We ran optPBE-vdW on monoclinic YHfTi2N4 (P2/m) (remark: doubtful: it includes the strain energy of another functional's geometry) and found that its E_f is -1.8 eV/atom.

We ran N12 on monoclinic Y6C2N (C2/m) (remark: doubtful: it includes the strain energy of another functional's geometry) and found that its E_f is -0.5 eV/atom.

When Pb6SSe2Te3 (C2/m) is calculated with r2SCAN, the E_f is -0.6 eV/atom.

We ran rMS-RPBEl on cubic ordered RbMg0.5Hg0.5F3 (Fm-3m) and found that its E_f is -2.4 eV/atom.

When Cs2OsCl2Br4 (I4/mmm) is calculated with SevenNet-0 (machine-learned potential), the E_f is -1.2 eV/atom.

When rhombohedral CoNi3GeSi3 (R3) is calculated with r2SCAN, the E_f is -0.3 eV/atom.

When monoclinic magnesium metaphosphate (C2/m) is calculated with PBEsol, the E_f is -2.3 eV/atom.

When tetragonal WTa5Ti2 (P-4m2) is calculated with HSE06, the E_f is 0.0 eV/atom.

We ran r2SCAN on Al7P4As3 (R3m) and found that its E_f is -0.7 eV/atom.

We ran PET-OMat-S (machine-learned potential) on orthorhombic Ba2ZnAl (Imm2) and found that its E_f is -0.1 eV/atom.

When C6H14N4O4Te2 (P-1) is calculated with r2SCAN+D3(BJ), the E_f is -0.4 eV/atom.

We ran r2SCAN on rhombohedral Sc4NiAu2Ga (R-3m) and found that its E_f is -0.7 eV/atom.

We ran r2SCAN on trigonal Hf3Zr2VN6 (P3m1) and found that its E_f is -1.7 eV/atom.

We ran HSE06 on cubic gallium(II) selenide (Fm-3m) and found that its E_f is -0.4 eV/atom. In the lab, GaSe (phase not stated) shows a formation enthalpy of -146.4 kJ/mol, or -0.7587 eV/atom (298 K).

We ran RPA@r2SCAN on hexagonal W2Cr3N5 (P-6m2) and found that its E_f is -0.4 eV/atom.

We ran r2SCAN on monoclinic PbHf2ZrO7 (P21/m) and found that its E_f is -3.4 eV/atom.